Zn3AuLa in Cmcm, (101) surface, terminated by Zn over LaAuZn | r2SCAN | Δz of surface Zn (positive away from the slab center) -0.12 angstrom
ZnCd2Se2S in Cmc2_1, (110) surface, terminated by ZnS over CdSe | r2SCAN+rVV10 | Δz of surface Zn (positive away from the slab center) -0.53 angstrom | Δz of surface S (positive away from the slab center) 0.07 angstrom
InZn3Sr3 in Cmcm, (100) surface, terminated by InZn3Sr3 over InZn3Sr3 | r2SCAN | Δz of surface Zn (positive away from the slab center) -0.16 angstrom | Δz of surface In (positive away from the slab center) -0.09 angstrom
TiBO3 in C2/c, (10-1) surface, terminated by O over TiBO | r2SCAN+U | Δz of surface O (positive away from the slab center) -0.06 angstrom
C11H10Cl2CuIN2S2 in P-1, (1-10) surface, terminated by H over HI | r2SCAN+rVV10 | Δz of surface H (positive away from the slab center) 0.01 angstrom
Ta2CrSe6 in C2/m, (40-1) surface, terminated by Se over Ta | r2SCAN+rVV10 | Δz of surface Se (positive away from the slab center) -0.07 angstrom
Bi2CaO5 in Cmcm, (001) surface, terminated by half a plane of CaO over O | r2SCAN | Δz of surface Ca (positive away from the slab center) -0.35 angstrom | Δz of surface O (positive away from the slab center) -0.48 angstrom
K2PdP2 in Cmcm, (110) surface, ending in K over P | r2SCAN+rVV10 | Δz of surface K (positive away from the slab center) -0.17 angstrom
CsAuCl4 in C2/c, (001) surface, ending in half a plane of Cs over Cl | r2SCAN+rVV10 | Δz of surface Cs (positive away from the slab center) -0.37 angstrom
SnAg2SrSe2S2 in C2, (20-1) surface, terminated by half a plane of Sr over S | r2SCAN+rVV10 | Δz of surface Sr (positive away from the slab center) -0.62 angstrom
HfNiGe in Pnma, (100) surface, ending in Hf over Ni | r2SCAN | Δz of surface Hf (positive away from the slab center) -0.35 angstrom
CrNiO4 in Cmcm, (010) surface, terminated by 2 O over Cr | r2SCAN+U | Δz of surface O (positive away from the slab center) -0.02 angstrom